rev-vdW-DF2 run on EtCp adlayer on Co/Si-terminated CoSi(100), A = 1.56 nm² (remark: not checked against measurements; lies above a mixture of thinner and denser layers in rev-vdW-DF2) finished: mean formation energy per adsorbate (3.2 per nm², against CH4(g) and H2(g)) = 6.24 eV
r²SCAN ΔSCF on r²SCAN+rVV10 geometries run on Ir(111) slab with a p(2×2) array of O adatoms in threefold fcc positions (¼ monolayer), C atom (bonded to 3 H and Si; C-Si 1.91 Å) of intact adsorbed SiMe3(NHSiMe3), adsorption density 0.98 nm⁻² (remark: not checked against measurements) finished: core-level C 1s binding-energy shift (relative to C bonded to 3 H and Si in gaseous SiMe3(NHSiMe3), after adding the adsorbate-free surface's work function) = -0.82 eV, initial-state part of the C 1s shift (relative to C bonded to 3 H and Si in gaseous SiMe3(NHSiMe3), after adding the adsorbate-free surface's work function) = 1.85 eV, final-state (screening) part of the C 1s shift (relative to C bonded to 3 H and Si in gaseous SiMe3(NHSiMe3), after adding the adsorbate-free surface's work function) = -2.67 eV
rev-vdW-DF2//r²SCAN+rVV10 run on bare copper(111), reaction pyrrole → NC4H4* + H* (by N-H scission), supercell area of 0.88 nm² (remark: not checked against measurements) finished: reaction energy (from the separated reactants to the adsorbed products, with the surface annealed) = -0.31 eV
DD-r²SCAN run on bixbyite diindium trioxide (No. 206), point defect Co_{In}, global-minimum configuration found for each charge state (remark: not checked against measurements) finished: transition level above valence band (+1/0) = 1.06 eV, pressure coefficient of the transition level's height above the valence band (+1/0) = 25 meV/GPa, pressure coefficient of the transition level's depth below the conduction band (+1/0) = 11 meV/GPa
DFT-LDA run on wurtzite-structure Al0.75Sc0.25N with 12.5% of its cation sites occupied by B, zero stress, one Al30Sc12B6N48 special quasirandom structure (SQS) (remark: not checked against measurements) finished: lattice constant a = 3.180 Å, lattice constant c = 4.794 Å
r²SCAN on HSE06 geometries run on α-aluminum(III) oxide, point defect Fe_{i}, charge +1, spin 3/2, about Ci symmetry, nucleus: Al with 6 O at 1.84 to 1.98 Å, 3.69 Å from the atom with the most spin, mean of 2 alike finished: quadrupole coupling eQVzz/h of ²⁷Al = -2.57 MHz, net spin on the atom (in its Voronoi cell) = 0.002 electrons
ωB97X-D3(BJ) run on gaseous TiClBr3⁻, doublet, anion of: tribromochlorotitanium finished: Ti-Cl distance = 2.264 Å, Ti-Br distance (center to ligand) = 2.424 Å, smallest Br-Ti-Br angle = 106 degrees, largest Br-Ti-Br angle = 111 degrees, smallest Br-Ti-Cl angle = 106 degrees, largest Br-Ti-Cl angle = 112 degrees
BEEF-vdW on rescaled rev-vdW-DF2 geometries run on outward diffusion of O at the Rh(111) surface, the most weakly bound atom of an adsorbed layer of 10.6 O atoms/nm² (6 per cell), with the others left on the surface, from its most stable site up to 2.15 Å deep to that on the surface (remark: not checked against measurements; the saddle leads to a state with a displaced host atom) finished: overall barrier (without zero-point energy) = 0.35 eV